Calculated properties

At the DFT (r2SCAN) level, C trapped at a vacancy of N in Nb2N (P-31m) (the lowest of the inequivalent N sites) (remark: not checked against measurements; the lowest interstitial has a host atom off its site, which may take a high barrier to reach; in the undisturbed crystal it would dissolve less, bind to vacancies more strongly and perhaps move faster) shows a log10 of the vacancy concentration per host atom required to trap 50% of the C at 100 °C of -26.9, a log10 of the vacancy concentration per host atom required to trap 50% of the C at 400 °C of -14.8 and a log10 of the vacancy concentration per host atom required to trap 50% of the C at 800 °C of -9.2.

According to DFT (r2SCAN), C trapped at a vacancy of Ta in Ta2N (P-31m) (remark: not checked against measurements; the lowest interstitial has a host atom off its site, which may take a high barrier to reach; in the undisturbed crystal it would dissolve less, bind to vacancies more strongly and perhaps move faster) has a log10 of the vacancy concentration per host atom required to trap 50% of the C at 100 °C of -2.8, a log10 of the vacancy concentration per host atom required to trap 50% of the C at 400 °C of -1.6 and a log10 of the vacancy concentration per host atom required to trap 50% of the C at 800 °C of -1.1.

At the PBEsol on rescaled r²SCAN geometries level, C at a vacancy trap on the Ni sublattice of nickel disilicide (NiSi₂) (No. 225) (remark: not checked against measurements) shows a log10 of the vacancy concentration per host atom required to trap 50% of the C at 100 °C of -20.3, a log10 of the vacancy concentration per host atom required to trap 50% of the C at 400 °C of -11.3 and a log10 of the vacancy concentration per host atom required to trap 50% of the C at 800 °C of -7.1.